First-principles data

compound & case & method & remark & core-level Ga 2p3/2 binding-energy shift (relative to the substrate's own line) [eV] \\
\hline
bare GaAs(110) & Ga atom (in C4H10Ga; bonded to 2 C, and to 2 As of the surface) of reacted GaEt3 (split into C4H10Ga (on As) and C2H5 (on Ga)), coverage 0.74 per nm² & HSE06 ΔSCF on r²SCAN+rVV10 geometries & its lab check passed, but had no case like this; other products may be lower & -0.02 \\